Calculated properties

non-crystalline Si3N4 with 4.3 surface NH2 and 4.3 surface NH per square nanometer, reaction N-H* + SiH2(NEt2)2 → N-SiH(NEt2)2* + H2 (SiH2(NEt2)2 = bis(diethylamino)silane), cell footprint 2.33 nm²
functional: r²SCAN+rVV10
remark: one patch of a glass that a learned potential made; the slab has a lower form
Bader partial charge on the reacting N atom in the transition-state structure: -2.20 e
Bader partial charge on the reacting Si atom in the transition-state structure: 3.10 e